DFT results

compound	case	theory	remark	result
V_O in TiN(001)/a-Al2O3/TiN(001) with 5.2 additional O/nm²	1.9 Å from the electrode's outer plane at interface 1, at a site bonded to 2 Al + 1 Ti, 8.6×10¹³ per cm²	DFT-HSE06	one site in one model; includes a wider rearrangement of the stack; not checked against measurements	E_form (EF = electrode Fermi level, μ referenced to molecular O2) 5.57 eV; energy change on transferring O from this site to an interstitial site within the gate metal (negative if favorable) 7.31 eV; scavenging energy for moving this site's O into an existing N vacancy in the electrode (negative = favourable) 1.11 eV; ΔE for O transfer from this site to the nearest interface (negative = exothermic) 3.57 eV
Al_Mo in Mo(110)/a-Al2O3/Mo(110) (O excess of 6.2 nm⁻²)	1.0 Å from the electrode's outer plane at interface 1, at a site bonded to 6 Mo + 3 O, 8.9×10¹³ per cm²	DFT-r2SCAN	one site in one model; not checked against measurements	formation energy at the electrode's Fermi level (against fcc Al and bcc Mo) -1.07 eV
V_O in an Ru(0001)/a-SiO2/Ru(0001) stack with 1.1 extra O atoms per nm²	6.4 Å from the electrode's outer plane at interface 2, in the amorphous SiO2, at a site bonded to 2 Si, 10.5×10¹³ per cm²	DFT-HSE06	one site in one model; run without spin; not checked against measurements	E_form (EF = electrode Fermi level, μ referenced to molecular O2) 5.55 eV; energy change on transferring O from this site to an interstitial site within the gate metal (negative if favorable) 6.71 eV; ΔE for O transfer from this site to the nearest interface (negative = exothermic) 2.68 eV
interstitial nitrogen in an m-HfO2(010) stack contacted on both sides by TiN(001) electrodes, with an O excess of 3.7 nm⁻²	1.7 Å from the electrode's outer plane at interface 1, 9.4×10¹³ per cm²	DFT-HSE06	one site in one model; not checked against measurements	E_form (EF = electrode Fermi level, μ referenced to molecular N2) 1.41 eV